r2SCAN+rVV10 gives one HF molecule in a-SiO2 (saddle point at a single cell's diffusion bottleneck, in an Si7O7 ring, centered 2.22 Å from the closest atom of the guest-free glass, closest contact d(H–O) = 1.51 Å) (remark: a learned potential made the glass; one of the path's saddles is unconfirmed, so the barrier may be too low) a Bader charge of the molecule of -0.06 e, a bond length in the molecule of 0.955 Å, a largest displacement of an atom of the glass of 0.29 Å and a strain energy of the glass of 0.26 eV.

r2SCAN+rVV10 predicts that the polar Pca2₁ phase of HfO2 with 3.12 cat.% Co and compensating vacancies on 1.56% of O sites (zero stress, one Hf31CoO63 special quasirandom structure (SQS)) (remark: not checked against measurements) has a mean optical permittivity of 4.72.

RPBE + dilute-defect thermodynamics gives Ti vacancy in Ti5Si3 (P63/mcm) (the 4d Ti site) (remark: not checked against measurements) an effective formation energy at low temperature (stoichiometric crystal) of 2.51 eV.

optB88-vdW//rev-vdW-DF2 gives an overlayer of NH3 on Si-terminated HfSi(210) (b < c < a setting) (A = 1.07 nm²) (remark: not checked against measurements) a mean adsorption energy per adsorbate (negative if bound) (6.5 per nm²) of -0.81 eV and a mean adsorption energy per adsorbate (negative if bound) (7.5 per nm²) of -0.74 eV.